Simulation summary

alpha′-Ag3In, Mg substituting for Ag, 1 in 24; DFT (r2SCAN); mean distance from the doped site to its 12 nearest neighbours: 2.970 Å; change in volume per atom: 0.373 %